According to SevenNet-0 (machine-learned potential), half-Heusler NbCoGe has a bulk modulus of 155 GPa.

According to MACE-MPA-0 (machine-learned potential), tetragonal Nb5Te4 (I4/m, No. 87) has a bulk modulus of 96 GPa.

At the PBEsol level, monoclinic SnNi2SeS2 (C2/m, No. 12) shows a bulk modulus of 69 GPa.

According to SevenNet-l3i5 (machine-learned potential), tetragonal CaCuBi (P4/nmm, No. 129) has a bulk modulus of 32 GPa.